Computed values

Pd$_{2}$V$_{2}$C in R$\bar{3}$m by PET-MAD-S 1.6 (machine-learned potential) -> formation enthalpy -0.45 eV per atom
tetragonal SmAu2Si2 in I4/mmm, No. 139, Ca replacing Sm (CaSm), 1 out of 5 by DFT-PBEsol -> a 4.284 angstrom, unit cell dimension c 10.11 angstrom, average distance from the dopant site to its 16 nearest neighbors 3.274 angstrom, relative change in volume per atom -0.112 %